First-principles data

r2SCAN+rVV10 run on InGa4Al3P8 [#6], tin substitutional on gallium (site 3 of 3), 1 out of 8 (remark: doubtful) finished: substitution energy = 1.88 eV